DFT results

When an Au interstitial in quartz (silicon dioxide) in P3221, No. 154 (charge +2, spin 1/2, about C2 symmetry, nucleus: O with 2 Si at 1.62 to 1.66 Å, 2.58 Å from the atom with the most spin, mean of 2 alike) is calculated with HSE06, the spin-up minus spin-down p occupation in the atom's PAW sphere is 0.028 electrons.
When Cu at the Hf position in monoclinic hafnium dioxide in P21/c, No. 14 (charge -1, spin 1, about C1 symmetry, nucleus: O with 1 Cu at 1.92 Å and 2 Hf at 2.03 to 2.10 Å, 1.92 Å from the atom with the most spin, mean of 2 alike) is calculated with HSE06 (remark: the ground state is unsure), the spin-up minus spin-down p occupation in the atom's PAW sphere is 0.150 electrons.
We ran HSE06 on a missing In atom in InGaZnO4 (IGZO) in P2/m, No. 10 (Ga and Zn ordered in rows, charge -2, spin 1/2, on the In site with 6 O at a mean 2.19 Å, about Cs symmetry, nucleus: O with 1 Zn at 2.02 Å and 2 In at 2.23 Å, with the most spin) and found that its spin-up minus spin-down p occupation in the atom's PAW sphere is 0.723 electrons.
We ran HSE06 on a vacancy–Cl defect pair (v_Al–Cl_O) in α-aluminium oxide in R-3c, No. 167 (charge +1, spin 1/2, about C1 symmetry, nucleus: O with 4 Al at 1.87 to 2.00 Å, 2.33 Å from the atom with the most spin) (remark: the ground state is unsure) and found that its spin-up minus spin-down p occupation in the atom's PAW sphere is 0.057 electrons.
When a H–H defect pair (H_i–H_i) in HfZrO4 (HZO) in Pc, No. 7 (polar orthorhombic phase, Hf and Zr in alternate (001) planes, charge -1, spin 1/2, about C1 symmetry, nucleus: O with 1 H at 2.02 Å, 2 Hf at 2.06 to 2.07 Å and 1 Zr at 2.25 Å, 2.25 Å from the atom with the most spin) is calculated with HSE06 (remark: this charge is never the stable one), the spin-up minus spin-down p occupation in the atom's PAW sphere is 0.011 electrons.
We ran HSE06 on N at the O position in zincite (zinc(II) oxide) (charge +1, spin 1, about C1 symmetry, nucleus: O with 4 Zn at 1.95 to 1.99 Å, 3.17 Å from the atom with the most spin) (remark: this charge is never the stable one) and found that its spin-up minus spin-down p occupation in the atom's PAW sphere is 0.033 electrons.
We ran HSE06 on a vacancy of N in wurtzite GaN in P63mc (charge +2, spin 1/2, about C3v symmetry, nucleus: N with 4 Ga at 1.88 to 2.00 Å, 3.3 Å from the atom with the most spin, mean of 3 alike) (remark: this charge is never the stable one) and found that its spin-up minus spin-down p occupation in the atom's PAW sphere is 0.014 electrons.
When B at the Si position in beta-silicon nitride (charge 0, spin 1/2, about Cs symmetry, nucleus: N with 3 Si at 1.74 to 1.75 Å, 2.81 Å from the atom with the most spin, mean of 2 alike) is calculated with HSE06, the spin-up minus spin-down p occupation in the atom's PAW sphere is 0.062 electrons.
We ran HSE06 on an O–H defect pair (O_i–H_i) in hexagonal lanthanum(III) oxide in P-3m1, No. 164 (charge 0, spin 1/2, about Cs symmetry, nucleus: O with 1 H at 1.47 Å and 4 La at 2.30 to 3.02 Å, part of the defect, 2.02 Å from the atom with the most spin) (remark: this charge is never the stable one) and found that its spin-up minus spin-down p occupation in the atom's PAW sphere is 0.375 electrons.
We ran HSE06 on C on N's site next to interstitial H in Si2N2O in Cmc21 (charge -1, spin 1/2, about C1 symmetry, nucleus: O with 2 Si at 1.60 to 1.64 Å, 2.34 Å from the atom with the most spin) (remark: this charge is never the stable one) and found that its spin-up minus spin-down p occupation in the atom's PAW sphere is 0.035 electrons.
We ran HSE06 on a missing Ti atom in anatase (titania) (charge 0, spin 1, about C1 symmetry, nucleus: O with 2 Ti at 1.80 to 1.82 Å, 3.25 Å from the atom with the most spin) (remark: the state is in doubt) and found that its spin-up minus spin-down p occupation in the atom's PAW sphere is 0.011 electrons.